[r2SCAN] alpha-Al₂O₃ (space group #167): √⟨u²⟩ per Cartesian component for Al at 0 K = 0.041 angstrom, √⟨u²⟩ per Cartesian component for O at 0 K = 0.047 angstrom